Crystal & Symmetry & Theory & Result \\
\hline
Ba2EuAlO5 & P21 & r²SCAN & other spins edge below the valence band top 1.26 eV; other spins edge above the conduction band bottom 3.05 eV \\
Zn5Cu2Sc & Immm & r²SCAN & bulk modulus 93 GPa \\
C7H7BO3 & Cc & r2SCAN+rVV10 shifted to the HSE06 gap & refractive index at long wavelengths 1.81; electronic permittivity 3.27; refractive index at 589 nm 1.88; birefringence at long wavelengths 0.498; birefringence at 589 nm 0.593; Abbe number 14 \\
VBeLa3S7 & P63 & r²SCAN & bulk modulus 60 GPa \\
SrPtF6 & R-3 & r2SCAN shifted to the HSE06 gap & onset of direct absorption at 1 per μm 5.07 eV; calculated onset above band gap 0.11 eV; onset of direct absorption at 10 per μm 7.43 eV; direct absorption at 589 nm 0.00 per μm; efficiency of an ideal solar cell 0.5 μm thick by direct absorption 0.0 % \\
CdLiF4 & P-1 & HSE & calculated least direct gap 2.87 eV \\
C7H7CaNO6 & C2/c & r2SCAN+rVV10 & hole mass (along a) 3.7 m_e; hole mass (along b) 6.3 m_e \\
GaNiYGe2 & Cmmm & r²SCAN & interband ε2 (0.5 eV) 49; interband ε2 (0.75 eV) 35; interband ε2 (1 eV) 19; interband ε2 (1.25 eV) 12; interband ε2 (1.5 eV) 13; interband ε2 (2 eV) 20 \\
Sc6Sb2As3Te & C2/m & r²SCAN & volume 22.9 Å³/atom \\
ZrCaGeO5 & P-1 & GW (G0W0 from r2SCAN) & calculated band gap 6.44 eV \\
Pd2LiO4 & Imma & HSE & sizes of the largest moments within atomic spheres (Pd) 0.56 μB; sizes of the largest moments within atomic spheres (O) 0.17 μB \\
AlAgSrGe2 & I-4m2 & r²SCAN & interband ε2 (0.5 eV) 26; interband ε2 (0.75 eV) 22; interband ε2 (1 eV) 21; interband ε2 (1.25 eV) 16; interband ε2 (1.5 eV) 20; interband ε2 (2 eV) 17 \\
InCa4O5 & I4/m & r²SCAN & field gradient Vzz (Ca) 1.09 ×10²¹ V/m²; field gradient's asymmetry (Ca) 0.00; quadrupole coupling size (Ca) 1.07 MHz; highest NQR line (Ca) 0.230 MHz; field gradient Vzz (In) -3.23 ×10²¹ V/m²; field gradient's asymmetry (In) 0.00 \\
PaTh2Na3Te6 & C2/m & r2SCAN+rVV10 & electrons per atom (filled shells, Th 6d) 2.7; electrons per atom (filled shells, Th 5f) 0.5; band centre from the Fermi level (filled shells, Th 5f) -2.37 eV; electrons per atom (filled shells, Pa 6d) 2.6; electrons per atom (filled shells, Pa 5f) 1.9; band centre from the Fermi level (filled shells, Pa 5f) -0.67 eV \\
C11H11FN2OS & P-1 & r2SCAN+rVV10 shifted to the HSE06 gap & refractive index at long wavelengths 1.76; electronic permittivity 3.09; refractive index at 589 nm 1.80; birefringence at long wavelengths 0.127; birefringence at 589 nm 0.141; Abbe number 24 \\
Pt3Ge2Si2 & C2/m & r²SCAN & elastic constant (C11) 214 GPa; elastic constant (C12) 116 GPa; elastic constant (C13) 124 GPa; elastic constant (C22) 217 GPa; elastic constant (C23) 129 GPa; elastic constant (C33) 254 GPa \\
BaCuIn & Pnma & r²SCAN & volume 26.9 Å³/atom \\
CoMgF6 & R-3 & r2SCAN+U shifted to the HSE06 gap & onset of direct absorption at 1 per μm 3.75 eV; calculated onset above band gap 0.07 eV; onset of direct absorption at 10 per μm 4.18 eV; direct absorption at 589 nm 0.00 per μm; efficiency of an ideal solar cell 0.5 μm thick by direct absorption 0.4 % \\
RuCoMg2La6 & Fm-3m & r²SCAN & net moment 0.00 μB/atom \\
C23H22BrN3O3 & P1 & r2SCAN+rVV10 & nearest neighbours (C–Br) 1.90 Å \\
In2Rh3Sc & P-3m1 & r²SCAN & electrons per atom (filled shells, In 5p) 2.1; band centre from the Fermi level (filled shells, In 5p) -3.84 eV \\
Pt4Ho3 & R-3 & r²SCAN & nearest neighbours (Ho–Pt) 2.83 Å; nearest neighbours (Pt–Pt) 2.84 Å \\
Sc3BiTl4Te8 & R-3m & r2SCAN+rVV10 & energy above hull 8 meV/atom; cohesive energy 3.68 eV/atom; density 7.04 g/cm³; formation energy with spin-orbit coupling -0.836 eV/atom; states at Fermi level with spin-orbit coupling 0.03 per eV per atom \\
MnCuK2Se4 & Fddd & r2SCAN+rVV10 & field gradient Vzz (K) 0.65 ×10²¹ V/m²; field gradient's asymmetry (K) 0.94; quadrupole coupling size (K) 0.947 MHz; highest NQR line (K) 0.539 MHz; field gradient Vzz (Cu) -0.37 ×10²¹ V/m²; field gradient's asymmetry (Cu) 0.07 \\